Computed values

crystal & symmetry & system & method & E$_{form}$ [eV] \\
\hline
TiNbN$_{2}$ & P2/m & V$_{\mathrm{Nb}}^{×}$ (site 1 of 2), 24-atom cell, μ$_{i}$ = μ$_{i}$(pure element) & r²SCAN & 1.11 \\